the gas-phase dissociation SnH3(hmds)⁺ → SnH3 + hmds⁺ (rearranged), hmds: bis(trimethylsilyl)amido / ωB97M-V//ωB97X-D3(BJ) (remark: not checked against measurements) / ΔE of dissociation at 0 K: 1.03 eV